Formula & Space group & System & Method & Remark & Result & lab value \\
\hline
GaAl7 & R-3m & - & SevenNet-0 (machine-learned potential) & doubtful: it relaxed to a cell whose proportions differ from the given one's by over 8% & atomic volume 16.7 Å³ per atom & - \\
Al5InN6 & C2/m & - & r²SCAN & - & atomic volume 9.1 Å³ per atom & - \\
orthorhombic GaAl₂ & Immm & - & revPBE & - & density of states within about 0.2 eV of the Fermi energy 0.400 states/eV per atom & - \\
monoclinic InAl₂GaAsPSb₂ & Cm & - & GGA-PBEsol & - & formation energy per atom -0.20 eV/atom & - \\
rhombohedral Sb₂Te₃ & R3̄m & 2D form, 1L & r²SCAN & - & IP 5.02 eV & - \\
tetragonal TiVMnFe & P4mm & - & GGA-PBE & doubtful: it includes the strain energy of another functional's geometry & formation energy per atom -0.32 eV/atom & - \\
hexagonal CaCdAsBr & P6̄m2 & (112̄0) face, 4.8 Å thick film & HSE & - & calculated band gap E_g 2.74 eV & - \\
orthorhombic Ga₂AlAs₃ & Imm2 & neutral Al on the Ga site, 30 atoms per supercell & r²SCAN & - & calculated width of the largest electronic gap close to E_F 1.535 eV; calculated energy of the lowest unoccupied state relative to the highest occupied state 1.535 eV & - \\
Cu & - & (110) face, 7.6 Å thick film & PBEsol+D3(BJ) & - & calculated band gap E_g 0.00 eV & bulk Cu (Fm-3m): band gap 0 eV (a metal, no gap) \\
trigonal AgCu₂ & P3̄m1 & - & GGA-PBEsol & doubtful & density of states within about 0.4 eV of the Fermi energy 0.294 states/eV per atom & - \\
trigonal ThRhGa & P31m & neutral Th on the Rh site (next to 6 Ga and 3 Th), 27 atoms per supercell & r²SCAN & - & mean radial displacement of the defect's first coordination shell (positive outward) 0.213 Å; largest atomic shift in the host crystal 0.326 Å & - \\
tetragonal Ru₂Fe₄CoNi₅ & I4mm & - & r²SCAN & doubtful: it includes the strain energy of another functional's geometry & formation energy per atom 0.01 eV/atom & - \\
cubic SrTiO₃ & - & neutral Ti on the Sr site, pure-element reservoirs, 40-atom supercell & revPBE & doubtful: it includes the strain energy of another functional's geometry & defect formation energy 4.39 eV & - \\
monoclinic Ge₃STe₂ & Cm & (010) face, 6.1 Å thick film & GGA-PBEsol & - & calculated E_g^dir 0.656 eV & - \\
scheelite-type NaO₄I & I4₁/a & (001) face, 8.8 Å thick film & SCAN & - & calculated E_g^dir 2.752 eV & - \\
rhombohedral CuFeTi₂O₆ & R3 & substitutional Ta on the Ti site (site 2 of 2), on 1 of 8 sublattice sites & r²SCAN & - & net spin magnetic moment per cell 19 Bohr magnetons; maximum local spin moment 3.805 Bohr magnetons & - \\